When TiNi6Ga intermetallic [P4/mmm] (+3.6% [100]/[001] shear strain) is calculated with HSE12s, the calculated bandgap energy is 0.00 eV.

We ran rev-vdW-DF2 on ordered TiSe1.5Te0.5 [P-6m2] and found that its calculated bandgap energy is 0.00 eV.

We ran r²SCANh on LuBiC3N6 [R3] (+2% biaxial strain in the (0001) plane) and found that its calculated bandgap energy is 3.99 eV.

We ran r²SCAN on ordered In0.2Ga0.8P0.4Sb0.6 [Imm2] and found that its calculated bandgap energy is 0.00 eV.

When PPbF7 [P-1] is calculated with evGW0@PBEsol, the calculated bandgap energy is 9.02 eV.

When WSTe [Cm] is calculated with HSEsol, the calculated bandgap energy is 0.89 eV.

When the cesium tantalum selenide Cs3TaSe4 [I-42m] is calculated with GGA-PBEsol, the calculated bandgap energy is 2.24 eV.

When AgGaS2 (silver thiogallate) [P3m1] (uniaxial [11-20] strain of -3%) is calculated with r²SCAN, the calculated bandgap energy is 1.08 eV. In experiments on unstrained AgGaS2 (chalcopyrite, I-42d), the band gap is 2.64 eV (298 K, direct).

We ran LDA+SOC on CaLaIrCo intermetallic [Amm2] and found that its calculated bandgap energy is 0.00 eV.

We ran PBE0 on Cr2OSBr2 [Pmmn] (at 0.5 GPa) and found that its calculated bandgap energy is 2.93 eV.

When ordered Hf0.5Zr0.5Pt6In [I4/mmm] is calculated with HSE12s, the calculated bandgap energy is 0.00 eV.

We ran rSCAN on the barium yttrium copper telluride BaYCuTe3 [Cmcm] and found that its calculated bandgap energy is 0.80 eV.

We ran HSE on the indium gallium arsenide InGa6As7 [R3m] and found that its calculated bandgap energy is 0.96 eV.

We ran HSE06+D3(BJ) on ordered GeSSe0.5Te0.5 [Pm] (+1% biaxial strain parallel to (100)) and found that its calculated bandgap energy is 0.00 eV.

We ran r²SCAN+D3(BJ) on ordered TiS1.5Se0.5 [Pm] and found that its calculated bandgap energy is 0.00 eV.

When ordered Ta1.5Nb0.5WPt [Pmm2] is calculated with HSE12s, the calculated bandgap energy is 0.00 eV.